formula, symmetry, method, calculated band-gap energy (incl. SOC) [eV], experimental value
WCrMnAl, F4̄3m, DFT (r2SCAN), 0.00, -
FeTe₂, C2/m, DFT (r2SCAN), 0.00, FeTe2 (Pnnm): band gap = 0.92 eV (thermal gap)